DFT results

Rh2WO6 in P42/mnm | B3LYP | energy of formation: -1.59 eV per atom
Sr2LaO3 in I4/mmm | DFT (r2SCAN) | energy of formation: -2.96 eV per atom
orthorhombic Fe$_{2}$Ga$_{2}$Te$_{5}$ in Pmn2$_{1}$ | r2SCAN+rVV10 | energy of formation: -0.23 eV per atom
orthorhombic CrOsO$_{4}$ in Pnc2 | r2SCAN+U | energy of formation: -1.70 eV per atom
monoclinic SnMoN$_{2}$ in P2/m | r2SCAN+rVV10 | energy of formation: -0.32 eV per atom
rhombohedral PdPtS$_{2}$ in R-3 | hybrid DFT (HSE06) | energy of formation: -0.54 eV per atom
monoclinic Y$_{3}$RuSb$_{6}$ in P2$_{1}$ | r2SCAN+rVV10 | energy of formation: -0.86 eV per atom
monoclinic Bi$_{2}$CuCoO$_{6}$ in Cm | r2SCAN+U+rVV10 | energy of formation: -1.10 eV per atom
monoclinic Sc$_{3}$AlCrN$_{5}$ in Cm | DFT (r2SCAN) | energy of formation: -1.77 eV per atom
orthorhombic Nb$_{3}$AlC in Cmcm | DFT (r2SCAN) | energy of formation: -0.52 eV per atom
TiMoO4F2 in Pm | r2SCAN+rVV10 | energy of formation: -2.80 eV per atom
hexagonal ScSi$_{3}$N$_{5}$ in P6$_{3}$/mmc | DFT (r2SCAN) | energy of formation: -1.14 eV per atom
MgTiS2Cl2 in P-3m1 | rev-vdW-DF2 | energy of formation: -1.70 eV per atom
triclinic SrCu$_{2}$RhN$_{3}$ in P-1 | DFT (r2SCAN) | energy of formation: -0.24 eV per atom
rhombohedral Sn$_{3}$O$_{2}$ in R-3m | r2SCAN+rVV10 | energy of formation: -0.90 eV per atom
Ni4Pd4Cu in I4/mmm | DFT (r2SCAN) | energy of formation: 0.02 eV per atom